Simulation summary

Q: What does transition-state theory on ωB97M-V//r²SCAN+rVV10 give for the etch step (*N)2SiF2 + HF(g) + HF(g) → (*N)SiF3 + *NH + HF(g) (HF breaking the Si-N back bond, with a second HF as the proton's relay; once the site has reacted with 1 HF; the site also has a dative bond to *NH2) on β-Si<sub>3</sub>N<sub>4</sub>(0001) surface with 6.0 NH<sub>2</sub> and 6.0 NH groups per nm² (surface area of 1.50 nm² per cell) (remark: r2SCAN+rVV10 missed its lab check on barriers; a barrierless path may exist; a higher saddle may lie on the way; a lower path may exist; the saddle covers only a later part of the step)?
A: The log10 of the surface reaction rate constant in s⁻¹ at 25 °C, from the adsorbed state is -5.9, the log10 of the surface reaction rate constant in s⁻¹ at 250 °C, from the adsorbed state is 2.0 and the log10 of the surface reaction rate constant in s⁻¹ at 600 °C, from the adsorbed state is 6.3.

Task: estimate the transition-state theory on HSE06-D3(BJ)//r²SCAN+rVV10 result for the reaction Y-O-H* + LaCp3 → Y-O-La(C5H5)2* + CpH (next cycle's ligand exchange; following O-H* + YCp3 → O-Y(C5H5)2* + CpH and then O-Y(C5H5)2* + H2O → O-Y(C5H5)(OH)* + CpH and then O-Y(C5H5)(OH)* + H2O → O-Y(OH)2* + CpH; the grafted Y is bonded to three O and one OH of the surface) on hydroxylated α-cristobalite SiO<sub>2</sub>(101) (single silanols, 4.9 OH/nm²) (in-plane supercell area of 1.63 nm²) (remark: r2SCAN+rVV10 missed its lab check on barriers; a surface group had already gained or lost an atom, unlike in the equation; the products lie above the transition state; the starting fragment isn't quite the equation's).
Answer: base-10 logarithm of the forward reaction rate constant (s⁻¹) from the adsorbed complex at 100 °C -3.2, base-10 logarithm of the forward reaction rate constant (s⁻¹) from the adsorbed complex at 200 °C 0.0, base-10 logarithm of the forward reaction rate constant (s⁻¹) from the adsorbed complex at 300 °C 2.2 and base-10 logarithm of the forward reaction rate constant (s⁻¹) from the adsorbed complex at 400 °C 3.7